Relaxed structures from a DFT study of an ordered monolayer of the phosphonic acid C12H27O3P (R-PO(OH)2 → RPO3H* + H*, R = dodecyl, H* on a surface anion) on bare α-Al2O3(1-102)

They can include metastable forms, forms that only their symmetry keeps from distorting, and reference structures, such as a clean host or a free molecule. Many lattices were held, and may come from another functional. Learned potentials proposed many of the starting structures, and made any amorphous part.

A slab (12 Al, 12 C, 27 H, 21 O and 1 P atoms), relaxed in rev-vdW-DF2 with the first 10 atoms held:
73
Lattice="4.1846 -2.2544 0 2.4292 4.5089 0 0 0 48" pbc="T T F"
O 1.942 0.214 1
O 2.412 2.869 1
Al 1.066 1.7 1.405
Al 4.136 2.955 1.405
O 3.613 -1.349 1.92
O 4.373 1.151 1.92
Al 2.884 0.315 2.686
Al 6.163 1.457 2.686
O 1.775 1.754 3.135
O 3.791 3.577 3.135
O 3.472 -0.104 4.429
O 5.491 1.721 4.427
Al 5.285 -0.198 4.817
Al 4.412 3.179 4.821
O 1.23 0.345 5.545
O 2.913 2.349 5.547
Al 3.03 0.64 6.261
Al 2.17 4.021 6.258
O 2.841 -1.285 6.626
O 4.852 0.54 6.599
O 2.364 0.904 7.966
O 2.752 3.587 7.988
Al 1.276 2.363 8.292
Al 2.143 -1.01 8.362
O 3.987 -0.707 9.094
O 4.714 1.777 9.085
Al 2.355 4.342 9.794
Al 3.222 0.863 9.859
O 1.718 -0.228 10.125
O 2.166 2.391 10.118
H 1.493 2.239 10.821
O 6.034 2.395 11.515
O 3.995 0.863 11.571
H 1.551 -0.7 11.65
P 4.79 1.979 12.299
O 3.935 3.272 12.541
H 1.614 2.699 13.774
H 0.317 0.494 13.947
C 5.256 1.394 13.929
H 4.337 1.161 14.496
C 6.15 2.413 14.65
H 3.123 -1.203 14.912
H 3.158 3.159 15.632
H 1.974 0.824 15.711
C 2.643 4.102 15.897
C 1.229 0.569 16.492
H 4.908 -0.733 16.745
H 6.07 1.578 16.66
H 2.446 -0.927 17.474
H 3.731 1.248 17.483
C 1.956 0.034 17.724
C 2.998 1.005 18.279
H 1.218 -0.204 18.516
H 2.508 1.965 18.535
H 4.231 -0.489 19.245
H 5.517 1.684 19.264
C 3.741 0.47 19.503
C 4.783 1.44 20.058
H 3.008 0.227 20.298
H 4.292 2.399 20.315
H 1.832 2.201 21.023
H 0.688 -0.14 21.083
C 5.52 0.901 21.284
C 2.365 4.125 21.86
H 3.625 -1.68 22.107
H 4.781 0.646 22.069
H 2.433 0.319 22.935
H 3.576 2.633 22.85
C 3.075 3.586 23.102
C 1.665 0.056 23.683
H 2.32 3.338 23.871
H 1.179 0.995 23.995
H 2.182 -0.364 24.56

A slab (12 Al, 12 C, 27 H, 21 O and 1 P atoms), relaxed in rev-vdW-DF2 with the first 10 atoms held:
73
Lattice="4.1846 -2.2544 0 2.4292 4.5089 0 0 0 48" pbc="T T F"
O 1.942 0.214 1
O 2.412 2.869 1
Al 1.066 1.7 1.405
Al 4.136 2.955 1.405
O 3.613 -1.349 1.92
O 4.373 1.151 1.92
Al 2.884 0.315 2.686
Al 6.163 1.457 2.686
O 1.775 1.754 3.135
O 3.791 3.577 3.135
O 3.474 -0.101 4.427
O 5.49 1.718 4.428
Al 5.285 -0.201 4.821
Al 4.413 3.18 4.817
O 1.232 0.346 5.547
O 2.912 2.347 5.545
Al 3.036 0.645 6.257
Al 2.169 4.012 6.26
O 2.838 -1.284 6.597
O 4.85 0.541 6.625
O 2.353 0.893 7.986
O 2.755 3.602 7.964
Al 2.143 -1.013 8.291
Al 1.278 2.363 8.362
O 3.946 -0.72 9.083
O 4.701 1.817 9.094
Al 3.201 0.977 9.793
Al 6.434 2.042 9.855
O 1.676 -0.256 10.114
O 2.163 2.44 10.122
H 1.917 -0.901 10.819
O 3.724 0.719 11.515
O 3.594 -1.826 11.572
H 1.859 2.05 11.659
P 4.068 -0.545 12.306
O 1.436 1.73 12.553
H 3.82 3.167 13.418
C 3.328 -0.474 13.944
H 3.017 0.577 14.054
C 4.569 3.11 14.23
H 4.917 2.061 14.254
H 4.136 -0.655 14.673
H 2.08 2.414 15.219
H 1.077 0.012 15.464
C 3.917 3.499 15.56
C 2.814 2.556 16.035
H 3.246 1.557 16.239
H 2.266 -0.94 16.345
H 4.494 -0.379 17.029
H 5.809 1.785 17.064
C 2.098 3.065 17.287
C 5.229 -0.153 17.828
H 1.522 1.134 18.078
H 2.844 3.271 18.08
H 2.709 -0.825 18.813
H 4.001 1.343 18.794
C 4.488 0.383 19.052
C 3.443 -0.583 19.607
H 5.221 0.625 19.847
H 3.93 -1.544 19.865
H 2.216 0.917 20.57
H 3.349 3.266 20.622
C 2.707 -0.04 20.831
C 4.099 3.504 21.402
H 3.444 0.209 21.619
H 4.588 2.543 21.651
H 0.466 0.494 22.392
H 1.587 2.824 22.462
C 0.957 -0.464 22.643
C 2.355 3.072 23.213
H 1.71 -0.226 23.417
H 2.83 2.126 23.52
H 6.025 1.238 24.092

A slab (12 Al, 12 C, 27 H, 21 O and 1 P atoms), relaxed in rev-vdW-DF2 with the first 10 atoms held:
73
Lattice="4.1846 -2.2544 0 2.4292 4.5089 0 0 0 48" pbc="T T F"
O 1.942 0.214 1
O 2.412 2.869 1
Al 1.066 1.7 1.405
Al 4.136 2.955 1.405
O 3.613 -1.349 1.92
O 4.373 1.151 1.92
Al 2.884 0.315 2.686
Al 6.163 1.457 2.686
O 1.775 1.754 3.135
O 3.791 3.577 3.135
O 3.472 -0.105 4.43
O 5.491 1.721 4.426
Al 5.286 -0.198 4.817
Al 4.412 3.178 4.821
O 1.231 0.346 5.549
O 2.912 2.348 5.541
Al 3.032 0.641 6.26
Al 2.171 4.018 6.258
O 2.836 -1.29 6.627
O 4.852 0.543 6.599
O 2.384 0.92 7.965
O 2.751 3.572 7.982
Al 1.28 2.361 8.291
Al 2.147 -1.024 8.365
O 4.001 -0.725 9.059
O 4.73 1.758 9.137
Al 3.214 0.857 9.835
Al 2.378 4.337 9.799
O 1.736 -0.254 10.061
O 2.202 2.408 10.187
H 1.507 2.325 10.884
O 3.769 -2.028 11.571
O 3.904 0.514 11.572
H 1.404 -0.606 11.902
P 3.472 -0.747 12.357
O 1.936 -0.695 12.747
H 2.033 2.237 13.438
C 4.255 -0.822 13.977
H 0.358 0.379 14.11
H 5.143 1.136 14.243
C 1.28 2.334 14.242
H 3.461 -0.605 14.712
H 3.771 3.001 15.249
H 2.3 0.921 15.51
C 1.912 1.953 15.586
C 3.028 2.879 16.06
H 2.613 3.887 16.254
H 1.123 1.911 16.363
H 3.108 -0.988 17.064
H 4.181 1.382 17.112
C 3.725 2.368 17.322
C 2.365 -1.192 17.86
H 1.905 -0.213 18.098
H 2.969 2.185 18.112
H 5.996 1.811 18.845
H 4.882 -0.541 18.855
C 5.519 2.779 19.093
C 4.143 -0.772 19.648
H 3.664 0.193 19.902
H 4.777 2.552 19.884
H 1.175 -0.023 20.619
H 2.48 2.134 20.668
C 0.687 0.937 20.877
C 1.728 1.899 21.448
H 4.13 -1.561 21.663
H 5.426 0.608 21.693
H 2.934 0.405 22.441
H 4.228 2.597 22.513
C 2.438 1.361 22.691
C 3.462 2.339 23.264
H 1.684 1.118 23.462
H 2.979 3.28 23.575
H 3.98 1.92 24.141

A slab (36 Al, 24 C, 54 H, 60 O and 2 P atoms), relaxed in rev-vdW-DF2 with the first 30 atoms held:
176
Lattice="-5.94 9.0178 0 -6.6137 -2.2544 0 0 0 48" pbc="T T F"
O -4.201 0.615 1
O -2.243 2.468 1
O -8.386 2.869 1
O -6.427 4.723 1
O -10.612 6.977 1
O -5.957 7.378 1
Al -5.548 -0.554 1.405
Al -2.478 0.701 1.405
Al -6.662 2.955 1.405
Al -3.119 3.955 1.405
Al -10.847 5.209 1.405
Al -7.303 6.209 1.405
O -7.185 -1.349 1.92
O -6.425 1.151 1.92
O -4.756 3.16 1.92
O -8.941 5.415 1.92
O -3.996 5.66 1.92
O -8.181 7.914 1.92
Al -7.914 0.315 2.686
Al -4.635 1.457 2.686
Al -8.82 3.712 2.686
Al -5.485 4.824 2.686
Al -9.669 7.078 2.686
Al -6.391 8.221 2.686
O -4.839 -0.501 3.135
O -2.823 1.323 3.135
O -9.023 1.754 3.135
O -7.008 3.577 3.135
O -11.192 5.831 3.135
O -6.594 6.263 3.135
O -7.327 -0.106 4.434
O -5.307 1.716 4.428
O -9.495 3.978 4.43
O -4.889 4.405 4.426
O -9.085 6.663 4.428
O -7.065 8.486 4.426
Al -5.513 -0.191 4.817
Al -2.201 0.925 4.82
Al -6.387 3.168 4.818
Al -3.075 4.296 4.823
Al -10.575 5.445 4.819
Al -7.272 6.569 4.814
O -7.885 2.336 5.539
O -7.137 4.854 5.523
O -5.458 6.867 5.534
O -11.326 7.116 5.54
O -3.7 0.101 5.552
O -2.95 2.592 5.56
Al -8.648 4.031 6.22
Al -5.326 5.156 6.221
Al -7.765 0.633 6.277
Al -4.429 1.752 6.289
Al -9.532 7.408 6.262
Al -6.191 8.53 6.26
O -5.941 0.54 6.623
O -1.336 0.965 6.635
O -5.522 3.22 6.606
O -3.514 5.044 6.614
O -9.724 5.488 6.631
O -7.713 7.316 6.597
O -8.028 3.601 7.892
O -6.017 5.462 7.901
O -4.243 -1.334 7.956
O -8.436 0.869 8
O -3.836 1.338 8.034
O -5.637 8.107 7.994
Al -5.345 0.089 8.336
Al -9.487 2.343 8.338
Al -6.233 3.463 8.304
Al -7.125 6.932 8.294
Al -1.999 1.219 8.375
Al -10.432 5.804 8.385
O -6.071 1.778 9.063
O -4.402 3.814 9.052
O -10.286 4.064 9.119
O -8.55 6.033 9.128
O -6.843 -0.697 9.173
O -1.9 -0.481 9.157
Al -8.386 4.243 9.635
Al -5.224 5.404 9.587
Al -4.338 2.129 9.826
Al -7.604 1.026 9.899
Al -5.97 8.857 9.938
O -6.639 4.316 10.036
Al -9.329 7.6 9.952
O -8.64 2.49 10.054
O -10.807 6.54 10.095
O -4.443 0.151 10.169
O -2.506 2.07 10.211
O -6.14 6.883 10.175
H -5.135 -0.036 10.85
H -6.852 6.709 10.839
H -2.472 1.64 11.134
O -4.889 2.559 11.509
O -6.82 0.883 11.553
O -8.494 7.487 11.599
O -0.564 0.055 11.655
P -1.849 -0.371 12.397
P -5.914 1.819 12.389
O -2.754 0.849 12.576
H -7.061 3.841 12.568
H -8.84 2.088 12.897
H -4.113 0.85 13.123
C -6.921 3.011 13.284
O -5.124 0.93 13.415
H -9.601 6.285 13.742
C -8.273 2.467 13.767
H -6.731 7.082 13.869
C -7.332 7.998 14.011
H -6.309 3.39 14.123
H -8.853 3.316 14.172
H -7.636 0.497 14.424
H -3.51 2.805 14.445
H -6.655 8.764 14.432
H -3.328 -0.461 14.836
C -8.175 1.374 14.833
C -9.218 6.396 14.773
H -8.474 5.588 14.924
H -4.672 6.746 14.885
C -8.525 7.747 14.947
C -2.943 3.19 15.312
H -11.169 6.945 15.524
H -7.573 1.739 15.689
H -3.502 4.074 15.676
C -10.358 6.236 15.781
H -4.792 1.195 15.881
C -10.917 4.819 15.877
H -6.419 5.261 15.993
H -8.168 7.816 15.989
H -2.304 1.27 16.076
H -10.097 4.123 16.139
C -2.919 2.128 16.411
H -6.205 7.693 16.698
C -4.321 1.638 16.777
H -10.001 6.541 16.784
C -5.417 6.947 16.915
H -4.951 2.509 17.045
C -6.035 5.553 16.991
H -6.111 -0.413 17.199
H -8.094 3.689 17.163
H -5.246 4.818 17.236
H -2.411 2.529 17.308
H -3.651 -0.197 17.711
H -7.974 6.143 17.755
C -4.36 0.626 17.922
H -5.017 7.222 17.91
C -7.159 5.442 18.021
C -5.756 0.042 18.145
C -7.726 4.03 18.152
H -3.229 4.505 18.231
H -6.467 0.863 18.365
H -6.909 3.333 18.425
H -0.969 0.241 18.508
H -4 1.101 18.856
H -9.645 4.65 18.941
H -6.785 5.777 19.007
H -11.053 7.197 19.04
C -9.465 2.514 19.236
C -8.852 3.914 19.179
C -5.824 -0.999 19.262
C -0.608 0.67 19.463
H -8.669 1.778 19.461
H -1.316 1.485 19.713
H -8.417 7.626 19.836
H -4.78 5.364 20.062
H -5.475 -0.548 20.21
H -4.427 3.628 20.239
H -8.468 4.194 20.179
C -3.977 4.634 20.26
H -5.915 7.794 20.286
C -6.607 8.615 20.552
C -8.013 8.055 20.767
H -2.769 -0.17 21.091
H -3.609 4.817 21.282
H -0.286 0.02 21.5
H -8.024 7.264 21.533

A slab (36 Al, 24 C, 54 H, 60 O and 2 P atoms), relaxed in rev-vdW-DF2 with the first 30 atoms held:
176
Lattice="12.5537 -6.7633 0 2.4292 4.5089 0 0 0 48" pbc="T T F"
O 10.311 -4.295 1
O 6.126 -2.041 1
O 10.781 -1.64 1
O 1.942 0.214 1
O 6.597 0.615 1
O 2.412 2.869 1
Al 9.435 -2.809 1.405
Al 12.505 -1.554 1.405
Al 5.251 -0.554 1.405
Al 8.32 0.701 1.405
Al 1.066 1.7 1.405
Al 4.136 2.955 1.405
O 11.982 -5.858 1.92
O 7.798 -3.603 1.92
O 12.742 -3.358 1.92
O 3.613 -1.349 1.92
O 8.558 -1.104 1.92
O 4.373 1.151 1.92
Al 11.253 -4.194 2.686
Al 14.532 -3.052 2.686
Al 7.069 -1.94 2.686
Al 10.348 -0.797 2.686
Al 2.884 0.315 2.686
Al 6.163 1.457 2.686
O 10.144 -2.755 3.135
O 12.16 -0.932 3.135
O 5.96 -0.501 3.135
O 7.975 1.322 3.135
O 1.775 1.754 3.135
O 3.791 3.577 3.135
O 11.836 -4.605 4.43
O 13.853 -2.785 4.428
O 7.665 -2.358 4.429
O 9.681 -0.54 4.43
O 3.476 -0.109 4.427
O 5.487 1.718 4.429
Al 13.647 -4.705 4.82
Al 9.478 -2.451 4.821
Al 12.784 -1.319 4.821
Al 5.288 -0.21 4.816
Al 8.606 0.918 4.814
Al 4.398 3.18 4.818
O 5.424 -1.917 5.535
O 7.103 0.088 5.533
O 1.224 0.345 5.527
O 2.905 2.344 5.525
O 9.603 -4.155 5.567
O 11.284 -2.154 5.565
Al 7.226 -1.61 6.247
Al 3.033 0.638 6.231
Al 6.343 1.765 6.226
Al 11.4 -3.859 6.29
Al 14.716 -2.742 6.251
Al 10.557 -0.505 6.287
O 11.202 -5.78 6.618
O 13.209 -3.953 6.623
O 7.048 -3.547 6.602
O 9.04 -1.704 6.632
O 2.828 -1.289 6.618
O 4.856 0.522 6.613
O 2.356 0.93 7.908
O 6.979 1.344 7.903
O 2.737 3.604 7.936
O 10.72 -3.595 8.035
O 6.548 -1.379 7.973
O 11.128 -0.921 8.035
Al 10.557 -5.536 8.347
Al 6.38 -3.268 8.291
Al 2.074 -1.003 8.339
Al 5.46 0.053 8.329
Al 13.841 -4.347 8.363
Al 9.621 -2.129 8.36
O 12.342 -5.211 9.097
O 8.135 -2.947 9.11
O 13.111 -2.691 9.149
O 3.971 -0.75 9.102
O 8.894 -0.443 9.128
O 4.683 1.775 9.068
Al 3.105 0.939 9.626
Al 6.475 1.978 9.588
Al 11.643 -3.572 9.847
Al 7.35 -1.23 9.902
Al 10.641 -0.157 9.889
O 6.315 0.229 10.047
Al 2.41 4.308 9.968
O 5.81 -2.485 10.13
O 1.78 -0.224 10.053
O 2.246 2.435 10.133
O 10.071 -4.754 10.156
O 10.562 -2.072 10.232
H 6.065 -3.134 10.833
H 10.308 -5.358 10.9
H 10.191 -2.297 11.19
O 7.705 -4.066 11.519
O 12.18 -3.79 11.55
O 12.037 -6.314 11.625
O 7.777 -1.53 11.615
H 1.943 2.062 11.637
P 12.554 -5.044 12.355
P 8.204 -2.83 12.362
O 1.566 1.718 12.539
O 9.698 -2.828 12.592
H 7.996 0.602 12.818
H 5.323 -2.159 13.085
H 12.346 -1.278 13.401
C 8.132 1.419 13.549
H 5.735 0.088 13.664
C 7.201 -2.938 13.857
C 11.838 -4.931 13.996
H 5.38 1.779 14.04
H 11.562 -3.868 14.086
C 13.034 -1.294 14.266
H 7.561 -3.822 14.413
H 13.348 -2.346 14.393
H 7.399 -2.048 14.479
C 5.818 0.853 14.461
H 3.412 -0.582 14.619
H 12.638 -5.136 14.727
C 7.297 1.08 14.783
H 10.425 -1.742 14.965
H 3.055 1.09 15.045
H 7.709 0.163 15.249
H 9.565 -4.248 15.32
C 3.532 0.167 15.427
C 9.86 -5.298 15.504
H 4.965 -2.632 15.546
C 5.018 0.414 15.685
H 3.578 3.195 15.719
C 11.054 -1.611 15.868
H 5.472 -0.511 16.096
H 11.363 -2.629 16.173
H 0.816 0.353 16.201
H 10.553 -5.263 16.367
H 8.442 -2.058 16.416
C 1.32 -0.577 16.527
H 5.125 1.174 16.485
C 2.816 -0.314 16.688
H 9.91 0.04 16.669
H 3.308 -1.239 17.049
C 10.22 -0.975 16.983
H 1.398 2.426 16.969
C 8.976 -1.787 17.347
H 13.649 -2.65 17.395
H 2.964 0.432 17.494
C 14.158 -3.57 17.741
H 6.294 -2.245 17.694
H 9.278 -2.748 17.805
H 7.688 -0.111 17.789
C 3.108 3.444 17.826
H 10.846 -0.827 17.886
H 3.616 2.514 18.15
H 11.802 -5.019 18.26
C 8.005 -1.054 18.273
C 6.769 -1.88 18.627
H 0.877 -0.325 18.626
H 11.515 -3.325 18.716
H 5.38 -0.239 18.864
C 12.047 -4.246 19.007
H 6.494 2.099 18.972
C 13.555 -4.009 19.076
H 7.079 -2.789 19.179
H 8.528 -0.756 19.203
C 5.733 -1.112 19.448
H 1.509 1.833 19.418
H 13.777 -3.24 19.84
C 4.535 -1.96 19.869
H 11.64 -4.577 19.976
H 3.081 -0.369 20.013
H 4.269 1.932 20.307
H 6.217 -0.695 20.352
H 7.317 1.695 20.48
C 3.479 -1.179 20.652
C 4.761 2.449 21.146
H 3.96 -0.679 21.512
H 3.993 3.035 21.675
H 5.13 1.674 21.838

A slab (36 Al, 24 C, 54 H, 60 O and 2 P atoms), relaxed in rev-vdW-DF2 with the first 30 atoms held:
176
Lattice="-5.94 9.0178 0 -6.6137 -2.2544 0 0 0 48" pbc="T T F"
O -4.201 0.615 1
O -2.243 2.468 1
O -8.386 2.869 1
O -6.427 4.723 1
O -10.612 6.977 1
O -5.957 7.378 1
Al -5.548 -0.554 1.405
Al -2.478 0.701 1.405
Al -6.662 2.955 1.405
Al -3.119 3.955 1.405
Al -10.847 5.209 1.405
Al -7.303 6.209 1.405
O -7.185 -1.349 1.92
O -6.425 1.151 1.92
O -4.756 3.16 1.92
O -8.941 5.415 1.92
O -3.996 5.66 1.92
O -8.181 7.914 1.92
Al -7.914 0.315 2.686
Al -4.635 1.457 2.686
Al -8.82 3.712 2.686
Al -5.485 4.824 2.686
Al -9.669 7.078 2.686
Al -6.391 8.221 2.686
O -4.839 -0.501 3.135
O -2.823 1.323 3.135
O -9.023 1.754 3.135
O -7.008 3.577 3.135
O -11.192 5.831 3.135
O -6.594 6.263 3.135
O -7.325 -0.103 4.424
O -5.312 1.719 4.427
O -9.495 3.975 4.429
O -4.896 4.406 4.431
O -9.073 6.661 4.428
O -7.063 8.48 4.433
Al -5.517 -0.206 4.815
Al -2.201 0.926 4.819
Al -6.386 3.188 4.818
Al -3.086 4.315 4.82
Al -10.576 5.43 4.817
Al -7.258 6.56 4.826
O -3.703 0.09 5.53
O -7.885 2.356 5.537
O -2.957 2.601 5.529
O -7.131 4.855 5.55
O -11.322 7.106 5.536
O -5.455 6.851 5.552
Al -7.773 0.649 6.242
Al -4.447 1.757 6.232
Al -9.507 7.406 6.232
Al -8.622 4.014 6.266
Al -5.332 5.15 6.283
Al -6.21 8.531 6.261
O -5.957 0.543 6.611
O -1.349 0.976 6.614
O -5.525 3.219 6.617
O -3.513 5.05 6.634
O -9.708 5.485 6.601
O -7.701 7.303 6.641
O -4.291 -1.349 7.946
O -8.418 0.925 7.934
O -3.855 1.314 7.923
O -5.606 8.131 7.949
O -8.023 3.65 7.972
O -6.015 5.391 8.013
Al -5.414 0.117 8.337
Al -6.217 3.49 8.327
Al -10.441 5.727 8.272
Al -1.999 1.284 8.358
Al -9.507 2.359 8.379
Al -7.035 6.892 8.393
O -6.832 -0.729 9.125
O -1.899 -0.445 9.117
O -4.449 3.786 9.134
O -10.295 4.073 9.06
O -8.602 6.086 9.139
O -6.074 1.803 9.156
Al -4.203 1.992 9.633
Al -9.389 7.773 9.588
Al -8.549 4.307 9.817
Al -7.695 0.953 9.88
Al -5.167 5.51 9.87
O -2.504 2.048 10.045
Al -6.111 8.815 9.951
O -4.411 0.173 10.143
O -8.625 2.48 10.07
O -6.174 6.986 10.106
O -6.7 4.32 10.218
O -10.805 6.571 10.163
H -10.48 5.924 10.844
H -6.532 3.721 10.973
O -9.271 4.734 11.524
H -4.775 -0.154 11.607
O -0.527 0.426 11.646
O -7.132 0.78 11.623
O -4.474 5.178 11.553
H -8.433 2.056 12.254
P -9.981 3.622 12.349
P -6.727 -0.528 12.355
O -5.158 -0.462 12.539
H -2.757 2.294 12.937
O -8.921 2.596 12.935
H -6.009 7.147 12.954
H -5.975 5.526 13.644
H -2.783 0.717 13.714
C -2.438 1.756 13.846
C -10.71 4.341 13.835
C -5.632 6.562 13.812
H -10.34 5.378 13.922
C -7.512 -0.467 13.963
H -4.867 3.127 14.031
H -8.09 7.707 14.182
H -7.185 0.486 14.414
H -7.128 -1.281 14.599
H -10.318 3.779 14.7
H -5.076 1.535 14.772
C -4.627 2.532 14.936
H -8.15 6.109 14.929
C -3.108 2.396 15.064
C -7.761 7.136 15.071
C -6.234 7.093 15.108
H -2.674 3.403 15.214
H -7.067 3.934 15.24
H -5.842 8.109 15.31
H -4.257 -0.56 15.426
H -2.867 1.815 15.974
H -7.23 2.333 15.965
H -5.899 6.47 15.96
C -6.773 3.33 16.121
C -5.251 3.19 16.17
H -10.328 6.856 16.16
C -3.947 -1.156 16.306
H -4.798 4.192 16.313
C -8.364 7.748 16.334
H -1.99 -0.262 16.489
H -9.177 4.729 16.537
H -6.333 0.249 16.703
H -4.972 2.606 17.069
H -9.328 3.094 17.194
H -8.056 7.151 17.214
H -6.501 -1.382 17.364
C -7.351 3.95 17.396
C -8.874 4.086 17.385
C -4.521 -0.536 17.581
C -6.042 -0.391 17.557
H -6.897 4.948 17.556
H -4.063 0.46 17.74
H -11.27 5.465 17.838
H -8.431 0.974 17.937
H -7.046 3.337 18.266
H -4.222 -1.149 18.453
H -4.811 6.07 18.454
H -1.99 1.6 18.603
C -9.445 4.661 18.682
C -10.967 4.801 18.671
C -6.628 0.192 18.842
C -8.149 0.337 18.798
H -8.989 5.652 18.875
H -6.171 1.183 19.035
H -6.782 8.388 19.144
H -3.961 3.939 19.154
H -9.144 4.018 19.531
H -6.344 -0.447 19.701
H -6.923 6.739 19.795
H -4.133 2.325 19.877
C -3.657 3.311 20.007
C -11.541 5.342 19.981
C -6.45 7.722 19.958
C -2.135 3.176 20.076
H -11.087 6.327 20.196
H -8.293 1.91 20.27
H -4.621 6.932 20.81
H -1.856 2.537 20.934
H -4.07 3.764 20.922
H -6.841 8.128 20.904
